DFT results

| Formula | System | Functional | Remark | Harmonic vibrational wavenumber ν̃ [cm^-1] | Harmonic freq. (deuterated, H → D) [cm^-1] |
|---|---|---|---|---|---|
| hydroxylated (101) face of α-cristobalite SiO$_2$ with 4.9 OH nm⁻² present as single silanols | band of the O-H stretch of weakly hydrogen-bonded OH bonded to Si and Zn (one mode per cell) at the reacting site before the step Zn-O-H* + HfCl4 → Zn-O-HfCl3* + HCl (earlier: ZnMe2 binds at O-H and loses Me as CH4, then H2O replaces the grafted group's Me with OH, releasing CH4), 1.6 nm² surface cell | r2SCAN+rVV10 | such values missed their lab check in r2SCAN+rVV10 | 3673 | 2676 |